Zn<sub>5</sub>Cd<sub>2</sub>Te<sub>7</sub> (R3m) was studied in r2SCAN, where its length of lattice vector a equals 4.402 angstrom and its cell length c equals 76.08 angstrom. Cl substituting for Se (site 1 of 2) in Mo2SSe2Te (P3m1) (12.5% Cl) was studied in r2SCAN+rVV10, where its length of lattice vector a equals 3.338 angstrom, its cell length c equals 13.10 angstrom, its average nearest-neighbor distance at the 3-coordinate dopant site equals 2.538 angstrom and its change in cell volume per atom equals 0.006 %. Within r2SCAN, Pb<sub>8</sub>S<sub>5</sub>Se<sub>3</sub> (Cm) is found to have a length of lattice vector a of 18.66 angstrom, a b-axis lattice constant of 4.278 angstrom, a cell length c of 14.20 angstrom and a lattice angle β of the conventional cell of 128.5 degrees. A Cr-on-Pt substitution in L10 PtCo (dopant: Cr, 12.5%) was studied in r2SCAN, where its length of lattice vector a equals 2.662 angstrom, its cell length c equals 3.754 angstrom, its average nearest-neighbor distance at the 12-coordinate dopant site equals 2.642 angstrom and its change in cell volume per atom equals -0.235 %.